crystal	space group	case	functional	result
Rb3SbBr6	Fm-3m	-	SCAN	calculated bandgap energy 3.1 eV
Pb2Si5C4Ge3	R3m	at 1 gigapascals	r2SCAN	lattice parameter a 3.221 Å; unit cell dimension c 79.29 Å; calculated density 5.739 g/cc; mean distance to the closest neighbouring atom 2.113 Å; average Pb-site bond length (first coordination sphere) 2.257 Å